First-principles data

Within HSE06 hybrid DFT, a neutral In-site vacancy (site 1 of 4) in AlIn$_4$Sb$_5$ (space group Cm) (30-atom cell) (remark: doubtful) is found to have a M$_{tot}$ per cell of 0.000 μB and a largest atomic spin magnetic moment of 0.001 μB.
As substituting for S in K2MnS2 (space group Ibam) (25% As) was studied in r2SCAN+rVV10 (remark: not the ground state), where its M$_{tot}$ per cell equals 9 μB and its largest atomic spin magnetic moment equals 4.213 μB.
Within PBE+D3(BJ), a neutral Al-site vacancy (site 5 of 8) in Al$_8$As$_5$P$_3$ (space group Cm) (32-atom cell) (remark: doubtful: the moment doesn't fit the electron count, so bands are partly filled on this k-mesh) is found to have a M$_{tot}$ per cell of 1.122 μB and a largest atomic spin magnetic moment of 0.144 μB.
Within r2SCAN meta-GGA, a neutral N-site vacancy (site 6 of 6) in AlB$_4$GaN$_6$ (space group Cm) (36-atom cell) is found to have a M$_{tot}$ per cell of 1 μB and a largest atomic spin magnetic moment of 0.095 μB.
Within DFT (PBE), Te substituting for I in KNaI2 (space group R-3m) (1 in 14) is found to have a M$_{tot}$ per cell of 1 μB and a largest atomic spin magnetic moment of 0.324 μB.
A neutral native N interstitial in Ga$_5$N$_6$Sc (space group R3) (24-atom cell) was studied in DFT (PBE), where its M$_{tot}$ per cell equals 1 μB and its largest atomic spin magnetic moment equals 0.672 μB.
Within DFT (PBE), a substitutional B impurity at the C site (next to 3 Si and 1 Ti) in C$_6$HfSi$_3$Ti$_2$ (space group P31m) (16.7% B) (remark: doubtful) is found to have a M$_{tot}$ per cell of 0.180 μB and a largest atomic spin magnetic moment of 0.036 μB.
Sb substituting for Se in Cd2SeTe (space group R3m) (1 in 7) was studied in r2SCANh, where its M$_{tot}$ per cell equals 1 μB and its largest atomic spin magnetic moment equals 0.229 μB.